Calculated properties

Formula & Space group & System & Method & Result \\
\hline
Mn₆FeInO₂ (manganese iron indium oxide) & Fm-3m & (001) in-plane biaxial strain of -1.2% & r²SCAN & density of states within about 0.2 eV of the Fermi energy 0.508 states/eV per atom; electron spin polarization in an energy window around EF -39.76 %; maximum spin magnetic moment on a single atom 3.725 Bohr magnetons; strain energy 1.664 meV/atom; average in-plane stress (tensile positive) -1.380 GPa \\
PdWS₂Se₂ & P-3m1 & - & SCAN & density of states within about 0.2 eV of the Fermi energy 0.280 states/eV per atom \\